1. non-crystalline In–Ga–Zn oxide with [In]:[Ga]:[Zn] = 2:1:2, In atom (with a share of the trapped electrons; neighbours O at 2.11, 2.12, 2.14 and 2.31 Å; nearest metal Ga at 2.75 Å; 1.92 Å from the defect) at an O vacancy (charge 0; the missing O was bonded to 3 In and 1 Ga; nearest metals Ga at 1.6 Å, In at 1.9 Å, In at 2.4 Å, In at 2.4 Å and Ga at 3.5 Å): HSE06 on r²SCAN geometries (remark: such values missed their lab check, which had only other elements; a learned potential made the glass) ¹¹⁵In quadrupolar coupling constant C_Q -161 MHz, quadrupolar asymmetry 0.73